r2SCAN+rVV10 with HSE06 band edges run on emplectite BiCuS2(001)/β-Ba2TiO4(001) junction finished: barrier height for holes going from BiCuS2 to Ba2TiO4 = 0.826 eV, barrier height for electrons going from Ba2TiO4 to BiCuS2 = -3.74 eV
r2SCAN+rVV10 with HSE06 band edges run on R-3c Al2O3(01-12) on Cmcm InI(001) finished: barrier height for holes going from Al2O3 to InI = -3.33 eV, barrier height for electrons going from InI to Al2O3 = 3.45 eV
r2SCAN+rVV10 with HSE06 band edges run on monoclinic ZrO2(11-1)/hexagonal CdSe(10-10) junction finished: barrier height for holes going from ZrO2 to CdSe = -2.27 eV, barrier height for electrons going from CdSe to ZrO2 = 1.47 eV
r2SCAN+rVV10 with HSE06 band edges run on C2/c ZnSiO3(100) on P42/mnm TiO2(101) finished: barrier height for holes going from ZnSiO3 to TiO2 = -1.41 eV, barrier height for electrons going from TiO2 to ZnSiO3 = 0.761 eV
r2SCAN+rVV10 with HSE06 band edges run on tetragonal InGaAs2(112) [zincblende (110)]/monoclinic Pb2O3(10-1) junction finished: barrier height for holes going from InGaAs2 to Pb2O3 = 1.53 eV, barrier height for electrons going from Pb2O3 to InGaAs2 = 0.0987 eV
r2SCAN+rVV10 with HSE06 band edges run on rhombohedral GeSb2Te4(0001)/monoclinic YNbO4(010) junction finished: barrier height for holes going from GeSb2Te4 to YNbO4 = 3.57 eV, barrier height for electrons going from YNbO4 to GeSb2Te4 = -1.38 eV
r2SCAN+rVV10 with HSE06 band edges run on I41/amd TiO2(101) on C2/m SrBi2O4(100) finished: barrier height for holes going from TiO2 to SrBi2O4 = -1.22 eV, barrier height for electrons going from SrBi2O4 to TiO2 = -1.16 eV
r2SCAN+rVV10 with HSE06 band edges run on orthorhombic Ca3AsN(100)/tetragonal SnO2(110) junction finished: barrier height for holes going from Ca3AsN to SnO2 = 3.21 eV, barrier height for electrons going from SnO2 to Ca3AsN = 1.99 eV